interstitial O in amorphous In-Ga-Zn oxide (In:Ga:Zn = 1:4:1), at a site where it rests at charge 0 as a peroxide ion, with O bonded to Ga at 1.95 Å, Ga at 2.09 Å, and O bonded to Ga at 1.92 Å, Ga at 1.96 Å | HISS (remark: a learned potential made the glass; not checked against measurements, and a related check on crystals missed; a single hole may be bound too weakly; one site in one model) | effective correlation energy U: -0.13 eV
β-Ga2O3 (C2/m), nitrogen–nitrogen complex (NO–NO), charge +2, on the O site with 3 Ga at 1.84 to 1.94 Å, atom: N with 1 N at 1.25 Å and 2 Ga at 1.99 to 2.18 Å, part of the defect | r2SCAN ΔSCF (remark: such values missed their lab check; less sure, as charge may have moved towards the hole) | N 1s binding energy minus that of nitrogen substituting for oxygen in charge state -1: 4.86 eV | final-state relaxation contribution to the N 1s BE shift (reference: N on the O sublattice at charge -1): -0.04 eV
H_O (one H on an O site) in amorphous In-Ga-Zn oxide with In:Ga:Zn = 4:2:3, averaged across sites | DD-PBE0 + transition-state theory with r2SCAN prefactors (remark: a learned potential made the glass; not checked against measurements; in r2SCAN it would probably ionise first at some sites) | lg(k/s⁻¹) at 100 °C of the lowest-barrier reaction turning metal-bound H into hydroxyl, q = +1: -2.0 | lg(k/s⁻¹) at 250 °C of the lowest-barrier reaction turning metal-bound H into hydroxyl, q = +1: 2.3 | lg(k/s⁻¹) at 400 °C of the lowest-barrier reaction turning metal-bound H into hydroxyl, q = +1: 4.8
the reaction CH3Br* → CH3* + Br* on Mo(111) | rev-vdW-DF2 (remark: not checked against measurements) | surface reaction energy ΔE, each adsorbate in its own cell: -2.38 eV
Si adatom on the Si termination of C40-TaSi2(10-11), outermost atoms shifted to the lowest-energy configuration found without enlarging the as-cut cell | r2SCAN + transition-state theory with r2SCAN vibrations (remark: this method missed its lab check on pure metals' adatoms) | log10 of the defect diffusion coefficient in cm²/s at 300 °C perpendicular to [010]: -7.0 | log10(δD_s / cm³ s⁻¹) at 100 °C across [010], stoichiometric crystal: -20.5 | log10(δD_s / cm³ s⁻¹) at 300 °C across [010], stoichiometric crystal: -17.0 | log10(δD_s / cm³ s⁻¹) at 400 °C across [010], stoichiometric crystal: -16.0
Zr(NEtMe)4 adsorbed on bare Si(100), with buckled dimers (p(2×2)), molecular adsorbate, areal density 0.42 nm⁻² | rev-vdW-DF2//r2SCAN+rVV10 (remark: the same calculation in r2SCAN+rVV10 missed its lab check; partly dissociated, with a bond stretched by over 18%) | ΔE_ads (negative means binding): -3.85 eV
amorphous InGaZnO4 cooled from the melt at 3 K/ps, O atom (neighbours Ga at 1.80 Å (which has 4 O), In at 2.08 Å (6 O), In at 2.31 Å (5 O)), quenched structure 1, no defects, broadening of 1 eV, energy axis shifted so the ZnO peak matches experiment | r2SCAN with half a core hole (remark: such values missed their lab check; a learned potential made the glass) | O K-edge absorption onset at a cross section of 0.25 Mb: 531.56 eV | E_centroid (O K-edge XAS, 528–548 eV): 538.61 eV | O K-edge XAS peak position (1st of 2 peaks): 533.3 eV | hν at the 2nd of 2 O K-edge absorption maxima: 537.7 eV
gaseous SiMeF3, name: trifluoro(methyl)silane | ωB97M-V without VV10//ωB97X-D3(BJ) | permanent dipole moment (PDM): 2.41 D
PdAl (P213), aluminum vacancy (VAl) | PBEsol + dilute-defect thermodynamics (remark: the same calculation in r2SCAN missed its lab check on diffusion in compounds) | effective formation energy at 300 °C in the stoichiometric crystal: 1.95 eV | apparent activation energy of defect formation at 300 °C for a 0.2 at.% Al excess: 2.75 eV | apparent activation energy of defect formation at 300 °C for a 0.2 at.% Pd excess: 1.16 eV
In2O3 with an amorphous structure, O atom (bonded to 3 In; 3.47 Å from the defect) at interstitial H (charge +1; as a hydroxyl; nearest metals In at 2.6 Å, In at 2.7 Å, In at 2.8 Å, In at 2.9 Å and In at 3.1 Å) | LAK on r2SCAN geometries (remark: such values missed their lab check; a learned potential made the glass) | C_Q (e²qQ/h) of ¹⁷O: 2.55 MHz
Mn at the (221)[1-10] Σ9 STGB of fcc Cu, substitutional (Cu replaced), solute loading 2.61 atoms per nm² | DFT-LDA | magnetic moment of the Mn solute: 3.59 μ_B
gas-phase DEA reaction CF2I + e⁻ → CFI + F⁻ | ωB97M-V//ωB97X-D3(BJ) (remark: not checked against measurements) | thermochemical reaction threshold ΔE(0 K): 0.81 eV